At the r2SCAN+rVV10 shifted to the HSE06 gap level, Cs7SbH2Br2 in Imm2 shows a refractive index at long wavelengths of 2.08, an electronic permittivity of 4.31, a refractive index at 589 nm of 3.21, a birefringence at long wavelengths of 0.009, a birefringence at 589 nm of 1.596 and an onset of direct absorption at 1 per μm of 1.63 eV.
According to r²SCAN, zirconium aluminum silicide (Zr2AlSi3) in Amm2 has a bulk modulus of 126 GPa.